{"compound": "hafnon (HfO₄Si)", "system": "boron incorporated on the silicon sublattice next to lanthanum incorporated on the hafnium sublattice, charge -1, Cs symmetry, local vibrational mode: the 2nd highest of 2, mostly of atoms other than the defect's B, in a phonon gap", "method": "DFT (r2SCAN)", "remark": "its lab check passed, but had no case like this; may lie within the host's longitudinal optical band", "harmonic frequency [cm⁻¹]": 698, "mode wavenumber in the harmonic approximation (defect B as B-10 rather than B-11) [cm⁻¹]": 701}
{"compound": "wurtzite GaN", "space_group": "P63mc", "system": "As on N's site next to Mn on Ga's site, charge +2, spin 1, about C3v symmetry, nucleus: Mn with 3 N at 1.80 to 1.81 Å and 1 As at 2.23 Å, part of the defect and with the most spin", "method": "hybrid DFT (HSE06)", "remark": "transition-metal guests' couplings missed their lab check; the orbital term is left out, and may be large", "⁵⁵Mn principal hyperfine coupling constant of smallest magnitude [MHz]": 41.8, "manganese-55 hyperfine tensor eigenvalue with the second-largest absolute value [MHz]": -91.8, "⁵⁵Mn hyperfine matrix eigenvalue with the largest absolute value [MHz]": -91.8, "core-polarization contribution to the ⁵⁵Mn isotropic hyperfine constant [MHz]": -303}
{"compound": "gaseous GeMe3(NEt2)", "system": "name: (diethylamino)trimethylgermane", "method": "binary-encounter-Bethe (BEB) theory on Hartree-Fock orbitals with an ωB97M-V threshold", "remark": "this method missed its lab check", "peak value of the total electron ionisation cross-section Q_ion [Å²]": 25.2}
{"compound": "O vacancy with added NH near the Al₂O₃/Si(001) interface", "system": "0.2 Å into the amorphous Al2O3 from interface 1, the upper (001) face of Si against Al2O3", "method": "HISS", "remark": "one site in one model; shallow levels aren't counted", "charge state stable for all Fermi levels in the Si band gap [e]": 0.00}
{"compound": "NbC", "space_group": "Fm-3m", "system": "Os migration by the interstitial mechanism", "method": "DFT (r2SCAN)", "Q_Bader(Os), lowest-energy state [e]": 0.11, "magnetic moment of Os in the lowest-energy state [Bohr magnetons]": 0, "relaxation volume Ω_rel of the lowest-energy state [Å3]": 25.6, "closest Os-C contact in the lowest-energy structure [angstrom]": 1.97, "closest Os-Nb contact in the lowest-energy structure [angstrom]": 2.23}
{"compound": "lead zirconium titanium oxide Pb₂ZrTiO₆", "space_group": "R3m", "system": "potassium incorporated on the lead sublattice, on the 3a site with 9 O neighbours at a mean 2.77 Å", "method": "DFT (r2SCAN)", "remark": "this charge state isn't settled", "shortest K–O bond length, q = +1 [angstrom]": 2.47, "off-centre displacement of the K atom at charge +1 [angstrom]": 0.48, "shortest K–O bond length, q = 0 [angstrom]": 2.82, "off-centre displacement of the K atom at charge 0 [angstrom]": 0.35, "shortest K–O bond length, q = -1 [angstrom]": 2.83, "off-centre displacement of the K atom at charge -1 [angstrom]": 0.34}
{"compound": "hydroxylated wurtzite ZnO(0001) slab carrying 5.6 bridging OH groups per square nanometer", "system": "band of the Hf-O stretch of O bonded to Hf and Zn (one mode per cell) at the reacting site after the step O-H* + HfCl4 → O-HfCl3* + HCl, 1.1 nm² cell", "method": "r2SCAN+rVV10", "remark": "the slab has an unscreened polarization field; the product may have lower forms", "avg. bond length (stretching bonds) [angstrom]": 1.854, "Cartesian interatomic force constant along the bond [eV/Å²]": 30.6}
{"compound": "vapour-phase ligand metathesis SiH₂(CH₃)(N(CH₃)₂) + SiH₄ → SiH₃N(CH₃)₂ + SiH₃CH₃", "method": "CCSD(T)//ωB97X-D3(BJ)", "remark": "not checked against measurements", "enthalpy of reaction at 298 K [kJ mol⁻¹]": 6.5}